Simulation summary

C15 TaV2(3 1 1) slab, top layer a half-occupied layer of V, then Ta
functional: r2SCAN meta-GGA
γ_surf: 2.85 J/m^2